With transition-state theory on r2SCAN+rVV10, we obtain for the reaction Ru(acac)2(CO)2 → C12H13O6Ru* + H* (by C-H scission, with the H going to the surface's N; Ru(acac)2(CO)2 = bis(acetylacetonato)dicarbonylruthenium) on clean (100) surface of TiN (1.78 nm² supercell, gas pressure 10 Pa) (remark: this method missed its lab check on sticking probabilities; the adsorbed molecule has a nearly broken bond; the product can fall back, so it assumes a further step that takes 1 s) a log10 of the net turnover frequency in s⁻¹ at 150 °C, neglecting competing reactions of -10.6, a log10 of the net turnover frequency in s⁻¹ at 250 °C, neglecting competing reactions of -9.1, a log10 of the net turnover frequency in s⁻¹ at 350 °C, neglecting competing reactions of -8.1 and a log10 of the net turnover frequency in s⁻¹ at 450 °C, neglecting competing reactions of -7.3.